r2SCAN+SOC predicts that holes in LiSrAs (space group Pnma) has a peak thermoelectric power factor per relaxation time at 300 K for a thermopower magnitude of 100 μV/K or more of 4.3 ×10¹⁰ W/(m K² s) and a peak thermoelectric power factor per relaxation time at 600 K for a thermopower magnitude of 100 μV/K or more of 14 ×10¹⁰ W/(m K² s).

r2SCAN gives LaPdAu4 (space group P-6m2, #187) a plasma energy ħω_p of 4.7 eV, a root mean square electron velocity on the Fermi surface of 0.62 ×10⁶ m/s, a sum of the spin-up and spin-down DOS at the Fermi energy of 0.44 per eV per atom, an EPC constant λ of 0.65, a λtr of 0.64 and a phonon energy at which the cumulative transport electron-phonon coupling reaches half its total of 4.5 meV.

HSE06+SOC predicts that CB electrons in NaZnZr2F11 (space group C2/m, #12) (remark: The electrons are so heavy that they may hop rather than move in bands, which the calculation assumes) has a thermoelectric power at 600 K and a carrier density of 1e+18 cm⁻³ of -800 μV/K, a thermoelectric power at 600 K and a carrier density of 1e+19 cm⁻³ of -601 μV/K, a thermoelectric power at 600 K and a carrier density of 1e+20 cm⁻³ of -402 μV/K and a thermoelectric power at 600 K and a carrier density of 1e+21 cm⁻³ of -197 μV/K.

r2SCAN+U predicts that Fe2WO6 (space group Pbcn) (at 600 K) has an ω at 50% κph accumulation of 67 cm⁻¹ and an ω at 90% κph accumulation of 229 cm⁻¹.